DFT results

zinc-blende InP (F-43m), C on P's site next to P on In's site, charge 0, spin 1/2, about Cs symmetry, nucleus: P with 3 In at 2.56 to 2.58 Å and 1 P at 2.60 Å, with the most spin by DD-PBE0 on HSE06 geometries -> spin-up minus spin-down electron count in the atom's Voronoi cell 0.231 electrons
otherwise H-covered diamond(111), reaction SiH3* → SiH2* + H* (decomposition of an adsorbed fragment; the group's H moves to a surface C atom that is two bonds from its site) at two neighbouring top atoms (C-SiH3 and bare C), 0.88 nm² cell by r2SCAN+rVV10 -> TS bond length of the new H-C bond 1.58 Å, TS bond length of the scissile Si-H bond 1.68 Å, lower bound on the magnitude of the unstable-mode frequency at the transition state 1351 cm^-1
uncovered (111) face of platinum, Si atom (in Cl2Si; bonded to 2 Cl, and to 2 Pt of the surface) of reacted SiH2Cl2 (split into Cl2Si (on Pt) and 2 × H (on Pt)), coverage 0.94 × 10¹⁴ cm⁻² by r2SCAN on r2SCAN+rVV10 geometries (remark: other products may be lower) -> Bader effective charge of silicon in the ground state 2.41 e, QTAIM charge of Si in the presence of the core hole, including the hole's charge 1.34 e, number of electrons gained by the adsorbate on core-hole formation from Bader analysis, which overestimates the charge transfer 1.62
amorphous ternary oxide containing gallium and zinc in a mole ratio of 2 to 1, Ga atom (neighbours O at 1.89, 1.91, 1.94 and 2.01 Å; H at 1.64 Å; nearest metal Zn at 2.91 Å; 1.64 Å from the defect) at an O vacancy holding one H (charge -1; as H on metal; the missing O was bonded to 3 Ga; nearest metals Ga at 1.5 Å, Ga at 2.0 Å, Zn at 2.7 Å, Ga at 2.8 Å and Zn at 3.4 Å) by HSE06 on r2SCAN geometries (remark: such values missed their lab check; a learned potential made the glass; metals trap two of the electrons) -> C_Q(⁷¹Ga) -14.5 MHz, quadrupole asymmetry parameter η 0.57
Ir (Fm-3m, cubic), randomly placed Zn atoms on Ir sites, c = 12.0/100 per lattice site by PBEsol -> density 21.0 g/cm3, ΔV/V0 vs. the defect-free crystal with equal site count (uncertainty ≥ 0.5 percentage points) -0.6 %
β-Si3N4 (P6_3/m, hexagonal), vanadium at the Si position, charge -1, spin 1, about Cs symmetry, nucleus: V with 4 N at 1.88 to 1.94 Å, part of the defect and with the most spin by r2SCAN on HSE06 geometries -> spin-up minus spin-down electron count in the atom's Voronoi cell 1.778 electrons
cubic Sc2O3, diffusion of the Ga_Sc-Va_Sc complex, path: the lowest for long-range travel, charge -3 by r2SCAN (remark: a rival form or path lies close; not checked against measurements) -> Em(ΔV/V0 = -1.5%, hydrostatic strain) 2.194 eV, Em(ΔV/V0 = +1.5%, hydrostatic strain) 2.273 eV, migration energy at -2% biaxial strain in the (001) plane for the most favorable orientation 1.997 eV, migration energy at +2% biaxial strain in the (001) plane for the most favorable orientation 2.176 eV, Em under [110] uniaxial stress at -1% strain (most favourable orientation) 2.165 eV, Em under [110] uniaxial stress at +1% strain (most favourable orientation) 2.222 eV
4H-SiC (P63mc) at a substitutional Mn doping level of 7.6×10²⁰/cm³ (1.56% of Si lattice sites), r2SCAN cell dimensions of the dopant-free crystal, periodic neutral dopants, k site 4-fold coordinated by C, local point group 3m, spin-orbit effects excluded by r2SCAN (remark: not checked against measurements; another form is close in energy, and other methods may prefer it) -> Mn share of the CB edge 20 %, CBM exchange splitting ΔEex (minority − majority) -0.199 eV
reaction Rh(acac)(cod)* → Rh(cyclo[CH2CH2CHCHCH2CHCHCH])(acac)* + H* on Rh(211) precovered with 4.5 Si per nm², 1.78 nm² cell, acac: acetylacetonate, cod: 1,5-cyclooctadiene by rev-vdW-DF2 (remark: this method missed its lab check on clean surfaces' barriers) -> activation energy from the adsorbed reactant 0.93 eV, energy of the activated complex relative to the reactant in the gas phase -2.26 eV
fourth intermediate in the aqueous cleavage of the Si-N bond of Si(NH2)(OH)2-N(SiH3)2 (a cluster model of silicon nitride) by HO2⁻ (keeping its O-O bond), 3 further explicit waters, etchant at 1 mol/L, associative path; at this point: adduct by ωB97M-V/SMD//B3LYP-D4 -> Si(central)–N(leaving) Wiberg index 0.33, partial charge on the central Si from IAO population analysis 1.78 e, intrinsic atomic orbital (IAO) charge of the departing nitrogen -1.10 e
hexagonal La2O3 with a bare (0001) surface, surface O atom (bonded to 3 La, and to Si of the adsorbate; 0.5 Å above the adsorbate-free surface's top heavy atom) beside reacted SiHMe3 (split into C3H9Si (on O) and H (on La)), coverage 0.83 × 10¹⁴ cm⁻² by PBEsol ΔSCF on r2SCAN+rVV10 geometries (remark: its lab check passed, but had no case like this; the substrate's O line converged slowly; other products may be lower; a little less sure, as it converged slowly) -> O 1s CLS relative to the substrate component 1.78 eV
amorphous InGaZnO_x (In/Ga/Zn molar ratio 1/3/6), O atom (bonded to 1 Ga and 3 Zn; 3.08 Å from the defect) at interstitial H (charge -1; as a hydroxyl; nearest metals Ga at 2.3 Å, Zn at 2.3 Å, Zn at 2.6 Å, Zn at 2.7 Å and Zn at 2.8 Å) by r2SCAN (remark: such values missed their lab check; a learned potential made the glass; metals trap two of the electrons, and in HSE06 such forms are almost never as stable as charge +1) -> C_Q (e²qQ/h) of ¹⁷O -4.21 MHz, quadrupole asymmetry parameter η 0.72
monoclinic HfO2, Ti at the Hf position paired with N at an interstitial site, spin state with total moment 0 μB for defect charge +3 and 1 μB for defect charge +2, metastable form of the defect at charge +2 by r2SCAN (remark: it has rearranged away from the named sites; the host also self-traps holes; such barriers missed their lab check, and real ones can be far lower) -> hole capture barrier Eb (classical, CCD, initial charge state q = +2) 0.94 eV, non-radiative hole-capture barrier by Marcus theory, starting from charge state +2 0.87 eV
an In dangling bond (backed by two P and one O) near the interface of Al2O3 on In-terminated InP(001), 0.4 Å into the InP from interface 2, the lower cation-terminated (001) face of InP against Al2O3, total charge 0, reaction: In-H → H in one of that atom's back bonds by HISS (remark: one path at one site in one model; the bonds that change differ from those named; not checked against measurements) -> forward activation energy 1.32 eV
monoclinic ZrO2, F at the O position paired with Ge at the Zr position, charge 0, spin 1/2, on the O site with 3 Zr at a mean 2.09 Å, about C1 symmetry, nucleus: Ge with 4 O at 1.83 to 2.23 Å, part of the defect and with the most spin by HSE06 (remark: this charge is never the stable one) -> e²qQ/h of ⁷³Ge 32.7 MHz, η 0.22, spin-up minus spin-down electron count in the atom's Voronoi cell 0.479 electrons, s-orbital spin population in the atom's PAW sphere 0.310 electrons, integrated p spin density inside the atomic PAW sphere 0.125 electrons
SiH3CH3 adsorbed on Si-terminated IrSi(011) (axes b < a < c) precovered with 4.4 PF3 per nm², periodic surface cell of 1.57 square nanometres by optB88-vdW//rev-vdW-DF2 (remark: the same calculation in rev-vdW-DF2 missed its lab check on clean surfaces) -> binding energy to the surface (negative if bound) -0.39 eV
reaction Hf(CH3)2Cp2* → Hf(cyclo[CCHCHCHCH])(CH3)2(Cp)* + H* on Si-terminated HfSi(210) (axes b < c < a) by rev-vdW-DF2 -> stretched C-H bond length in the TS geometry (bond breaking) 1.61 Å, magnitude of the imaginary vibrational wavenumber at the saddle point, slab kept rigid 1037 cm^-1, net charge on the adsorbate at the saddle point (Bader partitioning) -0.68 e, ΔZPE‡ (forward) -0.20 eV
the aqueous cleavage of the Si-Si bond of SiH-Si under the dimer of a nine-atom cage cut from Si(100) and capped with H (a cluster model of silicon) by HF2⁻, 3 further explicit waters, etchant at 1 mol/L, associative path by ωB97M-V/C-PCM//B3LYP-D4 (remark: this method missed its lab check) -> Gibbs free energy of association of the separated reactants into the reactant complex at 25 °C 36.0 kJ mol⁻¹, G_rel of the 1st TS (Si–F formation with 2-fold H transfer, 25 °C, separated reactants as reference) 72.5 kJ mol⁻¹, Gibbs energy of the addition intermediate at 25 °C measured from the isolated reactants 60.7 kJ mol⁻¹, free energy of the second transition state (Si–Si bond breaking with hydrogen transfer) with respect to the isolated reactants at 25 °C 108.3 kJ mol⁻¹, free energy of the product complex with respect to the isolated reactants at 25 °C -52.9 kJ mol⁻¹
NbSi2 (P6222), dissolved In, rich limits set by the pure elements or spontaneous vacancies, ignoring other compounds by RPBE on r2SCAN geometries (remark: the same calculation in r2SCAN missed its lab check) -> equilibrium activation energy for diffusion by the Si vacancy mechanism, relative to its most stable site (Nb-rich limit) 2.13 eV, equilibrium activation energy for diffusion by the Si vacancy mechanism, relative to its most stable site (Si-rich limit) 2.92 eV
corundum (Al2O3), Ge at the Al position paired with Si at the Al position, charge state -2, C3 symmetry by RPBE at r2SCAN's lattice -> average distance between the defect Si atom and 3 neighboring O atoms 1.640 Å
Si(110) with an overlayer of SiO2, Si dangling bond (backed by three O) with added F (charge 0; 4.6 Å into the amorphous SiO2 from the interface; nearest its centre are F at 0.8 Å, Si at 0.8 Å and O at 2.0 Å) in a stack by PBEsol on HSE06 geometries (remark: atoms' shifts narrowly missed their lab check; one small model of the interface) -> defect-induced Si 2p core-level binding-energy shift without final-state effects, for an individual atom 0.8 Å from the defect centre 0.64 eV, mean initial-state O 1s core-electron binding energy shift (ΔCEBE) induced by the defect on 3 atoms lying 2.0 Å from its centre 0.15 eV, defect-induced O 1s core-level binding-energy shift without final-state effects, for an individual atom 3.0 Å from the defect centre -0.03 eV, defect-induced Si 2p core-level binding-energy shift without final-state effects, for an individual atom 3.0 Å from the defect centre 0.05 eV, defect-induced O 1s core-level binding-energy shift without final-state effects, for an individual atom 3.3 Å from the defect centre -0.09 eV, defect-induced Si 2p core-level binding-energy shift without final-state effects, for an individual atom 3.4 Å from the defect centre 0.07 eV
Cu (Fm-3m, cubic), solute Bi on the (100) surface, substitutional Bi on a step-edge Cu site of unreconstructed vicinal (9 -1 1), 11.4 Å wide terraces, one Bi every 7.6 Å along the [011] step direction by PBEsol -> Δz above the unrelaxed step-edge atoms 0.51 Å, lateral offset from the unrelaxed step edge toward the lower terrace 0.12 Å, nearest Bi–Cu separation 2.66 Å
As on Ga's site with added H near the interface of Al2O3 on cation-terminated In0.5Ga0.5As(001), in In0.5Ga0.5As, 9.3 Å from the lower cation-terminated In0.5Ga0.5As(001)/Al2O3 interface (no. 2) by HSE06 (remark: one site in one model; the passivant doesn't stay bonded at the defect) -> total spin magnetization in charge state +1 0.00 μB
RuSi (Pm-3m), Hf on Ru's site, rich limits set by the pure elements or spontaneous vacancies, ignoring other compounds by PBEsol on r2SCAN geometries (remark: not checked against measurements; may not be converged with the cell's size) -> Hf impurity formation energy in the Ru-rich limit, referenced to bulk Hf 1.80 eV, Hf impurity formation energy in the Si-rich limit, referenced to bulk Hf 0.88 eV
W(110) without adsorbates, one impact of a neutral 50 eV Ar atom, impact at 30° to the surface normal on a slab at 0 K, incoming line at perpendicular distances of 1.73 and 0.96 Å from two uppermost W atoms, depth positive below the highest host atom and negative above by r2SCAN molecular dynamics (remark: one trajectory, not a mean) -> kinetic energy carried by the projectile 26.8 fs into the trajectory 24.09 eV, kinetic energy carried by the projectile 29.2 fs into the trajectory 12.52 eV, kinetic energy carried by the projectile 43 fs into the trajectory 15.71 eV, kinetic energy carried by the projectile 57.1 fs into the trajectory 19.19 eV, kinetic energy carried by the projectile 77 fs into the trajectory 20.31 eV, kinetic energy carried by the projectile 90.1 fs into the trajectory 20.30 eV
homogeneous gas reaction RuCl4 + CH3 → RuCl3 + CH3Cl (abstraction route) by transition-state theory with Eckart tunneling on r2SCAN-D4//ωB97X-D3(BJ) (remark: not checked against measurements; a ground state's spin is unsure; needs a change of spin, so may be far slower; another path, which needs no crossing of spins, may set the rate; overstated, as the saddle lies below the reactants) -> log10 of the high-pressure-limit rate constant (cm³ molecule⁻¹ s⁻¹) at 100 °C on the quartet surface -9.2, log10 of the high-pressure-limit rate constant (cm³ molecule⁻¹ s⁻¹) at 200 °C on the quartet surface -9.2, log10 of the high-pressure-limit rate constant (cm³ molecule⁻¹ s⁻¹) at 300 °C on the quartet surface -9.2, log10 of the high-pressure-limit rate constant (cm³ molecule⁻¹ s⁻¹) at 400 °C on the quartet surface -9.2
Zn3MgSe4 (P-43m, cubic), Sb at the Mg position, ordered alloy, under the most favorable growth conditions for the defect, Δμ_Sb = 0 eV and Δμ_Mg = -2.46 eV relative to the elemental phases by r2SCAN with HSE06 band edges (remark: not checked against measurements) -> E_f(q = +2, EF = E_VBM) -0.51 eV, E_f(q = +1, EF = E_VBM) 0.06 eV, E_f(q = 0, EF = E_VBM) 2.13 eV, E_f(q = -1, EF = E_VBM) 4.64 eV, defect formation energy at mid-gap 1.37 eV
reaction Mo((CH3)3CN)2(N(CH3)2)2* → Mo(CH3C(CH2)(CH3)N)((CH3)3CN)(N(CH3)2)2* + H* on Si-terminated Mo3Si(110) by r2SCAN+rVV10//rev-vdW-DF2 (remark: this method puts whole depositions too far uphill) -> reaction energy E_rxn, non-interacting separate adsorbates 0.00 eV
AlH3 adsorbate on the Al/Ru-terminated RuAl(110) facet by rev-vdW-DF2 (remark: this method missed its lab check on binding energies) -> free energy of adsorption with harmonic vibrational contributions at 200 °C and 10 Pa -2.72 eV, free energy of adsorption with harmonic vibrational contributions at 300 °C and 10 Pa -2.49 eV, free energy of adsorption with harmonic vibrational contributions at 400 °C and 10 Pa -2.27 eV
uncovered (0001) face of cobalt, O atom (bonded to C, and to Co of the surface; one of 3 alike) of intact adsorbed W(CO)6, coverage 1.19 × 10¹⁴ cm⁻² by r2SCAN+rVV10 (remark: at best metastable, as a reacted form is lower) -> length of the O–C bond 1.21 Å, bond length between adsorbate O and surface Co 2.18 Å, height h above the top non-H atom of the adsorbate-free slab 2.2 Å
SiH2I2 adsorbate on the Si/Ti-terminated Ti5Si3(0001) facet by rev-vdW-DF2 (remark: this method missed its lab check on binding energies; the program warned about an electronic state; an adsorbate has partly split; some starts fell apart, so it may be short-lived) -> free energy of adsorption with harmonic vibrational contributions at 200 °C and 10 Pa -1.85 eV, free energy of adsorption with harmonic vibrational contributions at 300 °C and 10 Pa -1.58 eV, free energy of adsorption with harmonic vibrational contributions at 400 °C and 10 Pa -1.32 eV
amorphous ternary oxide containing indium and gallium in a mole ratio of 1 to 2, O atom (bonded to 2 In and 1 Ga; 3.81 Å from the defect) at interstitial H (charge +1; as a hydroxyl; nearest metals Ga at 2.5 Å, In at 2.6 Å, Ga at 2.7 Å, Ga at 2.8 Å and In at 3.2 Å) by LAK on r2SCAN geometries (remark: such values missed their lab check; a learned potential made the glass) -> C_Q (e²qQ/h) of ¹⁷O -3.42 MHz